Q: What does DFT (PBEsol) give for HfWZr2Si4 (Pmm2, #25)?
A: The formation enthalpy is -0.42 eV atom⁻¹.

Task: estimate the PET-OMat-S+D3(BJ) (machine-learned potential) result for KVN2 (Fd-3m, #227) (remark: without LO-TO splitting).
Answer: ω_max(Γ) 1090 cm⁻¹

Task: estimate the SevenNet-0 (machine-learned potential) result for Ta2VPd12 (I4/m, #87).
Answer: average volume per atom 15.4 Å³/atom

Task: estimate the rVV10 result for C6H6N2O4S (Cc) (remark: doubtful).
Answer: direction-averaged hole mass mh (harmonic mean) 3.089 m₀

Task: estimate the DFT (PBEsol) result for Al6Te2S (C2/m, #12).
Answer: average volume per atom 20.7 Å³/atom

Task: estimate the r2SCAN meta-GGA result for BaBiF6 (R-3m, #166).
Answer: average volume per atom 16.2 Å³/atom

Task: estimate the r2SCAN meta-GGA result for Hf2GeSiO8 (I-4, #82) (under biaxial strain of +1% in the (001) plane).
Answer: mean in-plane stress σ∥ (positive = tensile) 4.998 GPa

Task: estimate the HSE06 hybrid DFT result for monoclinic Cu2SiS3 (under biaxial strain of +3% in the (001) plane).
Answer: maximum distance from Cu to its first-shell neighbors 2.478 Å and out-of-plane strain normal to (001) -1.621 %

Q: What does HSE06 hybrid DFT give for Au3Ni5 (I-4m2, #119) (remark: doubtful)?
A: The formation enthalpy is -0.05 eV atom⁻¹.

Task: estimate the DFT (PBEsol) result for Y2Cr2C3 (C2/m, #12).
Answer: bulk elastic modulus 168 GPa

Q: What does DFT (PBEsol) give for Cu9Se8 (Fm-3m)?
A: The average DOS within approximately ±0.4 eV of the Fermi level is 0.762 states/eV per atom.

Task: estimate the r2SCAN meta-GGA result for Zr4Ni (Fmmm, #69) (same cell size and shape as Nb4Ni).
Answer: ⟨dNN⟩ 2.621 Å and Zr-site bond distance averaged over the first neighbor shell 2.950 Å